DFT results

optB88-vdW run on alpha-silver gallium oxide [R-3m, rhombohedral] finished: hole mass (harmonic mean over directions) = 0.807 m_e
r2SCAN run on hexagonal LiVTe2 [P63/mmc, hexagonal], using the LiNbTe2 cell parameters finished: bulk modulus = 41 GPa
MACE-MPA-0 (machine-learned potential) run on tetragonal ZnZr4In5 [P4/mmm, tetragonal] (remark: doubtful: it relaxed to a cell whose proportions differ from the given one's by over 8%) finished: energy of formation = -0.22 eV per atom
HSE06 run on K6OSe2 [P-3m1], +1.5% shear strain between [1-100] and [0001] finished: mean distance to the nearest neighbour = 2.754 Å, shortest distance from K to its first shell of neighbours = 2.578 Å, longest distance from K to its first shell of neighbours = 2.578 Å